Calculated properties

CSi3O8 (P3m1) by GGA-PBEsol → electron effective mass 0.61 electron masses